Calculations on a (110) slab of MnRuNiAl (space group F-43m) (4.1 Å film) with SOGGA (remark: doubtful: it includes the strain energy of another functional's geometry) yield a γ_surf of 2.5 J/m2.